Calculated properties

4H-SiC, P interstitial (P_i), 4H polytype, charge +3, no free-carrier scattering, 1e20 defects/cm³, averaged over directions
functional: HSE06 (partly with r²SCAN force constants) + T-matrix and Boltzmann transport
remark: the same calculation in r2SCAN missed its lab check on dopants that give free carriers; the defect's scattering is probably a little low; from a small supercell, whose images affect the defect strongly
lattice thermal conductivity (T = 300 K, boundary mean free path Λ_b = 20 nm): 23.5 W/(m·K)
lattice thermal conductivity (T = 300 K, boundary mean free path Λ_b = 100 nm): 51.4 W/(m·K)
lattice thermal conductivity (T = 300 K, boundary mean free path Λ_b = 1000 nm): 118 W/(m·K)